Computed values

At the r2SCAN molecular dynamics level, the recoil ejection of Al from the surface of bare α-Al2O3(0001) (outermost surface Al, 3-fold coordinated to O, one run after a 16.96 eV kick straight out along the normal, lateral cell area 1.37 nm², 0 K) shows an aluminum height increase Δh at 51.98 fs of 3.56 Å and an aluminum height increase Δh at 63.35 fs of 4.00 Å.
At the r2SCAN molecular dynamics level, the recoil ejection of Al from the surface of bare Al(100) surface (one recoil event of 4.473 eV, momentum normal to the surface and toward the vacuum, outermost Al held to the surface by 8 Al–Al bonds, 1.27 nm² cell at 0 K) shows an aluminum height increase Δh at 83.69 fs of 3.55 Å and an aluminum height increase Δh at 105.64 fs of 4.08 Å.